First-principles data

Li2BeB2O5 (space group C2/c)
functional: r2SCAN meta-GGA
mean Bader charge (Li): 0.91 e
mean Bader charge (Be): 1.76 e
mean Bader charge (B): 2.42 e
mean Bader charge (O): -1.68 e

orthorhombic Sc2GeAs (space group Cmcm, no. 63)
functional: r2SCAN meta-GGA
nearest neighbours (Sc–As): 2.62 Å
nearest neighbours (Ge–Ge): 2.67 Å